First-principles data

[r²SCAN] BN in P63/mmc: density = 2.19 g/cm³, energy above competing phases = -1219 meV/atom, cohesive energy = 6.87 eV/atom; vs expt.: density = 2.25 g/cm³ (graphite-like, crystal specific gravity), cohesive energy = 6.6 eV per atom (hexagonal)
[r²SCAN+rVV10] ZrI3 in Pmmn: density = 5.11 g/cm³, energy above competing phases = -57 meV/atom, cohesive energy = 3.70 eV/atom; vs expt.: ZrI3 (hexagonal, P63/mcm): density = 5.18 g/cm³
[r²SCAN+rVV10] CaSnTe2 in C2/c: density = 5.34 g/cm³, cohesive energy = 3.75 eV/atom
[r²SCAN] 6H-GaP in P63mc: density = 4.13 g/cm³, energy above competing phases = -456 meV/atom, cohesive energy = 3.64 eV/atom; vs expt.: GaP (F-43m): cohesive energy = 163 kcal/mol (four-coordinate structure); GaP (cubic -43m, F-43m): density = 4130 kg/m³
[r²SCAN] TiAuGa in R3m: density = 9.43 g/cm³, energy above competing phases = 52 meV/atom, cohesive energy = 4.09 eV/atom
[r²SCAN+U] V3MgO6 in P1: density = 4.05 g/cm³, energy above competing phases = 95 meV/atom
[r²SCAN] IrZrMgCa6 in P4/nmm: density = 2.87 g/cm³, cohesive energy = 3.20 eV/atom
[r²SCAN+rVV10] AgNa2Sb2 in C2/m: density = 5.01 g/cm³, energy above competing phases = 17 meV/atom, cohesive energy = 2.54 eV/atom, states at Fermi level = 0.29 per eV per atom
[r²SCAN] Ga10Sr4Ge13 in I-43m: density = 5.47 g/cm³, energy above competing phases = 14 meV/atom, cohesive energy = 3.50 eV/atom, states at Fermi level = 0.47 per eV per atom
[r²SCAN+rVV10] Au3BS3 in P-1: density = 7.12 g/cm³, cohesive energy = 3.96 eV/atom
[r²SCAN] WC-type NbN: density = 8.17 g/cm³, energy above competing phases = 7 meV/atom, cohesive energy = 6.93 eV/atom, states at Fermi level = 0.08 per eV per atom; vs expt.: NbN (NaCl type, Fm-3m): density = 8.4 g/cm³, cohesive energy = 7.405 eV per atom
[r²SCAN] CoMnAs in F-43m: density = 7.38 g/cm³, energy above competing phases = 83 meV/atom, cohesive energy = 3.86 eV/atom, states at Fermi level = 0.58 per eV per atom
[r²SCAN] AuPdCrV in I-4m2: density = 11.11 g/cm³, cohesive energy = 4.09 eV/atom, states at Fermi level = 0.641 per eV per atom
[r²SCAN+rVV10] W2LiO4I2Br3 in C2/c: density = 5.48 g/cm³, energy above competing phases = 30 meV/atom, cohesive energy = 4.57 eV/atom
[GGA-PBEsol] Bi3Rb4SbF16 in P1: density = 5.86 g/cm³
[r²SCAN+rVV10] GeIr2Te3 in P21: density = 11.04 g/cm³, energy above competing phases = 26 meV/atom, cohesive energy = 4.83 eV/atom
[r²SCAN] AlNi3Fe2 in Cmmm: density = 7.67 g/cm³, energy above competing phases = 51 meV/atom, cohesive energy = 4.73 eV/atom, states at Fermi level = 0.54 per eV per atom
[GGA-PBEsol] In3O2 in I4/mmm: density = 6.95 g/cm³, energy above competing phases = 258 meV/atom, states at Fermi level = 0.36 per eV per atom
[r²SCAN] Co8La3 in Im-3m: density = 8.23 g/cm³, energy above competing phases = 92 meV/atom, cohesive energy = 4.46 eV/atom, states at Fermi level = 0.67 per eV per atom
[r²SCAN] SiOS in I41/a: density = 2.23 g/cm³, energy above competing phases = 45 meV/atom, cohesive energy = 5.33 eV/atom
[rev-vdW-DF2] 2H-MoS2 in P63/mmc: density = 4.95 g/cm³, energy above competing phases = -291 meV/atom; vs expt.: density = 5060 kg/m³ (hexagonal, 298 K)
[r²SCAN+U] Nb4TaNi4Sb3O24 in P1: density = 6.27 g/cm³, energy above competing phases = 17 meV/atom
[r²SCAN] MoN in P-6m2: density = 9.14 g/cm³, energy above competing phases = 48 meV/atom, cohesive energy = 5.71 eV/atom, states at Fermi level = 0.39 per eV per atom; vs expt.: MoN (hexagonal): density = 9.2 g/cm³ (298 K)
[GGA-PBEsol] Ta3Ti in R3m: density = 14.12 g/cm³, energy above competing phases = 32 meV/atom, states at Fermi level = 1.30 per eV per atom